{"compound": "Tl4SiS4", "space_group": "#9", "experiment": "Tl4SiS4 (phase not stated): band gap = 2.2 eV", "method": "HSE06", "calculated band gap [eV]": 2.67}
{"compound": "Mg2GeSiN4", "space_group": "I-4", "method": "r2SCAN", "calculated band gap [eV]": 4.01}
{"compound": "SrAgP", "space_group": "P63/mmc", "method": "DD-RSH-CAM with spin-orbit coupling", "calculated band gap [eV]": 0.84}
{"compound": "tricadmium tellurate", "space_group": "#14", "method": "HSE06", "calculated band gap [eV]": 2.44}
{"compound": "CsAuTe", "space_group": "#51", "method": "G0W0 with spin-orbit coupling", "calculated band gap [eV]": 2.27}
{"compound": "CaPbO3", "space_group": "Pnma", "method": "PBE0", "calculated band gap [eV]": 2.45}
{"compound": "Hf3O3N2", "space_group": "#63", "method": "r2SCAN", "calculated band gap [eV]": 3.73}
{"compound": "BaW2O6", "space_group": "#63", "method": "r2SCANh", "calculated band gap [eV]": 0.00}